Calculated properties

tetragonal V-Au compound VAu₃ (No. 129) was studied in DFT (PBEsol), where its lowest optical phonon at the zone centre (negative if imaginary) equals 49.59 cm⁻¹.
Within DFT (PBEsol), a neutral Al vacancy in Zr2Pd2Ag2InAl (P-4m2) (32-atom cell) is found to have a density of states within about 0.4 eV of the Fermi level of 0.476 states/eV per atom.
The (100) surface of Mn3Ga2Al2 (C2/m) (12.1 Å film) was studied in HISS, where its theoretical band gap equals 0.00 eV.
Within r2SCAN meta-GGA, a neutral vacancy on the Te sublattice (site 1 of 2) in rhombohedral cesium chromium telluride (CsCrTe₂) (No. 160) (28-atom cell) is found to have a theoretical widest gap near the Fermi level of 0.283 eV and a theoretical gap between filled and empty levels of 0.000 eV.
Within r2SCAN+rVV10, the (100) surface of CaPbO3 (Pnma) (11.8 Å film) is found to have a surface energy of 1.31 J/m².
Within HSE06 hybrid DFT, a (001) slab of orthorhombic niobium tungsten boride (NbWB) (No. 63) (7.9 Å film) (remark: doubtful: it includes the strain energy of another functional's geometry) is found to have a surface energy of 4.06 J/m².
A neutral O interstitial in triclinic AuMgO₆Se₂ (No. 2) (30-atom cell) was studied in r2SCAN meta-GGA, where its largest shift of a host atom equals 0.612 Å.
A (110) slab of tetragonal La-Y-Au compound La₄YAu₅ (No. 123) (7.8 Å film) was studied in HSE06 hybrid DFT, where its density of states within about 0.2 eV of the Fermi level equals 0.663 states/eV per atom.
A (100) slab of tetragonal platinum aluminum germanide (Pt₇AlGe₂) (No. 139) (7.9 Å film) was studied in r2SCAN meta-GGA, where its surface energy equals 1.59 J/m².
Within HISS, Ga5As3Se3 (Pmm2) is found to have a theoretical band gap of 1.91 eV. In experiments on Ga2.5As1.5Se1.5 (alloy, sphalerite, F-43m), the band gap is 1.6 eV (conductivity and Hall vs temperature).
Within HSE06 hybrid DFT, Ga incorporated on the As sublattice (next to 6 Nb) in hexagonal AsCNbTa (No. 187) (1 in 8) is found to have a density of states within about 0.4 eV of the Fermi level of 0.256 states/eV per atom.
A neutral vacancy on the Ge sublattice in cubic iridium germanide (IrGe₂) (No. 225) (24-atom cell, Ge-rich) was studied in rev-vdW-DF2, where its formation energy equals 1.56 eV.
Within HSE06 hybrid DFT, W incorporated on the Cu sublattice (site 1 of 2) in kesterite Cu₂Se₄SnZn (1 in 8) is found to have a theoretical gap between filled and empty levels of 0.000 eV.
A neutral vacancy on the S sublattice (site 2 of 2) in rhombohedral cesium scandium sulfide (CsScS₂) (No. 160) (28-atom cell) was studied in r2SCAN meta-GGA (remark: doubtful: the moment doesn't fit the electron count, so bands are partly filled on this k-mesh), where its net spin moment of the cell equals 1.107 μB and its largest spin moment on one atom equals 0.083 μB.
Within r2SCAN meta-GGA, Pd incorporated on the Si sublattice (site 2 of 2) in orthorhombic iron silicide (FeSi₂) (No. 64) (1 in 16) is found to have a lattice constant a of 9.942 Å, a lattice constant b of 7.734 Å, a lattice constant c of 7.800 Å, a mean distance from the doped site to its 9 nearest neighbours of 2.512 Å and a change in volume per atom of 2.272 %.
Pd incorporated on the W sublattice in tetragonal tungsten oxide (WO₃) (No. 113) (1 in 8) was studied in r2SCAN+rVV10, where its net spin moment of the cell equals 2 μB and its largest spin moment on one atom equals 0.779 μB.
A two-dimensional (2D) nanosheet of monoclinic GeS₃Si (No. 14) (1 layer) was studied in HISS, where its theoretical band gap equals 3.66 eV.
Within optB88-vdW, a neutral Te antisite on the W site (site 2 of 2) in trigonal CrSe₄Te₂W₂ (No. 156) (36-atom cell, from the pure elements) (remark: doubtful: it includes the strain energy of another functional's geometry) is found to have a formation energy of 5.44 eV.
Within DFT (PBEsol), rhombohedral ordered Mg₀.₂₅Cd₀.₂₅Hg₀.₅Te (No. 160) is found to have a bulk modulus of 40 GPa.
Within r2SCAN+rVV10, a neutral P antisite on the As site in orthorhombic AsFr₂P₂ (No. 69) (30-atom cell, from the pure elements) (remark: doubtful: it includes the strain energy of another functional's geometry) is found to have a formation energy of -0.09 eV.
Within DFT (PBEsol), a (001) thin film of Li-Cu-Sn compound Li₂CuSn₂ (about 10 Å thick, with Ag for the outermost Li) (remark: doubtful) is found to have a density of states within about 0.2 eV of the Fermi level of 0.409 states/eV per atom.
Bi substituting for Sb in K2Pb2AsSb (P3m1) (1 in 4) was studied in HISS, where its theoretical widest gap near the Fermi level equals 0.650 eV and its theoretical gap between filled and empty levels equals 0.650 eV.
A neutral B antisite on the Si site in trigonal BNi₆Si₂ (No. 157) (27-atom cell) was studied in HSE06 hybrid DFT, where its density of states within about 0.4 eV of the Fermi level equals 0.316 states/eV per atom.
Within r2SCAN+D3(BJ)-ATM, Al incorporated on the Ga sublattice in triclinic gallium sulfide (GaS₂) (No. 2) (1 in 12) is found to have a theoretical widest gap near the Fermi level of 1.456 eV and a theoretical gap between filled and empty levels of 1.456 eV.